Calculated properties

[HSE06 + a hydrogenic model with r2SCAN's band mass] Zn2SnO4 [P4_122, no. 91], chlorine-on-oxygen substitution, on the 8d site with 3 Zn + 1 Sn neighbours at a mean 2.04 Å (remark: the host's gap may be too narrow; this method missed its lab check): (+/0) charge transition level above the VBM = 3.30 eV, (+/0) charge transition level below the CBM = 0.03 eV
[rev-vdW-DF2] Si-site Sn in free-standing MoSi2N4 single layer (remark: such values missed their lab check): (0/-) charge transition level above the VBM = 0.36 eV, (0/-) charge transition level below the CBM = 1.40 eV, position of the 0/-1 defect transition level relative to E_vac = -5.22 eV
[HSE06 + a hydrogenic model with r2SCAN's band mass] alpha-GeTe, gadolinium-on-germanium substitution (remark: spin-orbit coupling matters here, and is left out; this method missed its lab check; 4f levels left out): (+/0) charge transition level above the VBM = 0.73 eV, (+/0) charge transition level below the CBM = 0.00 eV
[HSE06] cubic SrTiO3 [Pm-3m, no. 221], ruthenium-on-titanium substitution (remark: not converged with the cell's size; less sure for a partly filled d or f shell; a charge may not be stable; the host's gap is unsure): (4+/3+) charge transition level above the VBM = 0.18 eV, (4+/3+) charge transition level below the CBM = 3.15 eV
[DD-RSH-CAM] o-HfO2 [Pca2_1, no. 29], phosphorus in an interstitial position (remark: a lower state may be missing; this method missed its lab check): (3+/+) charge transition level above the VBM = 4.27 eV, (3+/+) charge transition level below the CBM = 2.84 eV, (+/-) charge transition level above the VBM = 4.56 eV, (+/-) charge transition level below the CBM = 2.54 eV, (-/3-) charge transition level above the VBM = 5.05 eV, (-/3-) charge transition level below the CBM = 2.06 eV
[DD-RSH-CAM] α-quartz SiO2 [P3221], Al on Si's site (remark: a lower state may be missing; the host's gap may be too wide; this method missed its lab check): (3+/+) charge transition level above the VBM = 1.10 eV, (3+/+) charge transition level below the CBM = 9.83 eV, (+/0) charge transition level above the VBM = 2.29 eV, (+/0) charge transition level below the CBM = 8.63 eV, (0/-) charge transition level above the VBM = 3.54 eV, (0/-) charge transition level below the CBM = 7.38 eV
[r²SCAN] monoclinic ZrO2, cobalt-on-zirconium substitution, net spin 4 μB at charge +1 and 5 μB at charge 0 (remark: the same atoms are lower as another defect; the spin is unsure; the host itself traps this carrier about as well; this method missed its lab check): (+/0) charge transition level above the VBM = 0.08 eV, (+/0) charge transition level below the CBM = 4.07 eV
[r2SCAN with HSE06 band edges] 4H-SiC, copper-on-carbon substitution, on the 2a site with 4 Si neighbours at a mean 1.89 Å (remark: less sure for a partly filled d or f shell; the host's gap may be too narrow; this method missed its lab check): (+/0) charge transition level above the VBM = 1.87 eV, (+/0) charge transition level below the CBM = 1.27 eV, (0/-) charge transition level above the VBM = 2.69 eV, (0/-) charge transition level below the CBM = 0.45 eV
[DD-RSH-CAM] 3R-MoS2 [R3m, no. 160], fluorine-on-sulfur substitution, on the 3a site with 3 Mo neighbours at a mean 2.40 Å (remark: this method missed its lab check): (+/0) charge transition level above the VBM = 0.48 eV, (+/0) charge transition level below the CBM = 0.90 eV, (0/-) charge transition level above the VBM = 1.23 eV, (0/-) charge transition level below the CBM = 0.15 eV
[r2SCAN with HSE06 band edges + a polaron self-interaction correction] ZnInGaO4 [R3m, no. 160], beryllium-on-gallium substitution (remark: the host's gap may be too narrow; the carriers probably lie mostly on the host's atoms; this method missed its lab check): (0/-) charge transition level above the VBM = 1.49 eV, (0/-) charge transition level below the CBM = 1.53 eV
[HSE06] rutile TiO2, fluorine-on-oxygen substitution (remark: the host's gap is unsure; this method missed its lab check): (+/0) charge transition level above the VBM = 3.21 eV, (+/0) charge transition level below the CBM = 0.20 eV
[HSE06] ZrSiO4 [I41/amd], Ga on Zr's site (remark: the host's gap may be too narrow; not checked against measurements): (+/-) charge transition level above the VBM = 0.92 eV, (+/-) charge transition level below the CBM = 5.53 eV
[r2SCAN+rVV10 + SOC] Si_ad on free-standing ML 2H-WSe2 (remark: such values missed their lab check): (0/-) charge transition level above the VBM = 1.76 eV, (0/-) charge transition level below the CBM = -0.35 eV, position of the 0/-1 defect transition level relative to E_vac = -3.33 eV
[HSE06] GaN, gold in an interstitial position, net spin 0 μB at charge +1 and 1 μB at charge 0, in a metastable form at charge +1: (+/0) charge transition level above the VBM = 2.93 eV, (+/0) charge transition level below the CBM = 0.29 eV
[HSE06 on r2SCAN geometries] isolated Li atom dissolved in compacted a-SiO2, mean over cells' lowest sites (remark: not checked against measurements; the glass is a bond-switching model; charge or spin leaves the guest in some cells): (+/0) charge transition level above the VBM = 6.26 eV
[G₀W₀@r2SCAN + r2SCAN relaxation energies] α-Ga2O3 [R-3c], Au on Ga's site (remark: spin-orbit coupling matters here, and is left out; less sure for a partly filled d or f shell; the host's gap may be too narrow; not converged with the cell's size; not checked against measurements): (2+/+) charge transition level above the VBM = 2.01 eV, (-/2-) charge transition level above the VBM = 3.76 eV